DFT results

Calculations on the reaction WO2Cl2(g) + CH3OH(g) → W(s) + CO2(g) + 2 HCl(g) + H2O(g) with ωB97M-V with measured sublimation enthalpies (remark: this method missed its lab check) yield a 298 K reaction enthalpy of 0.38 eV. Calculations on the reaction Co(tmeda)Cl2(g) + 3 SiH3N(CH3)2(g) → CoSi2(s) + tmeda(g) + 3 HN(CH3)2(g) + SiCl2(g) + 3 H2(g) (tmeda: tetramethylethylenediamine) with ωB97M-V with measured sublimation enthalpies and rev-vdW-DF2's formation energy of the solid (remark: this method missed its lab check) yield a 298 K reaction enthalpy of 0.50 eV. With ωB97M-V with measured sublimation enthalpies, we obtain for the reaction Ir(acac)3(g) + 9/2 O2(g) → Ir(s) + 15 CO(g) + 21/2 H2(g) (acac: acetylacetonate) (remark: this method missed its lab check) a 298 K reaction enthalpy of -5.14 eV. Calculations on the reaction Ti(N(CH3)2)2Cl2(g) + 6 SiHCl3(g) → TiSi2(s) + 3 SiCl4(g) + 2 CH3NCH2(g) + SiCl2(g) + H2(g) + 6 HCl(g) with ωB97M(2) with measured sublimation enthalpies and rev-vdW-DF2's formation energy of the solid (remark: the same calculation in ωB97M-V missed its lab check) yield a 298 K reaction enthalpy of 8.31 eV.